Computed values

Within PBEsol ΔSCF on r²SCAN+rVV10 geometries, a surface Ir atom (bonded to 9 Ir, and to C of the adsorbate; 0.1 Å above the adsorbate-free surface's top heavy atom; one of 2 alike) beside the adsorbed product of the step Et* → CH2=CH2* + H* (earlier: Et is adsorbed alone) on bare Ir(111) (coverage 0.98 per nm²) (remark: the product may have lower forms) is found to have a core-level Ir 4f7/2 binding energy (from the Fermi level, calibrated to one measured line) of 60.45 eV and a core-level Ir 4f7/2 binding-energy shift (relative to the substrate's own line) of -0.35 eV.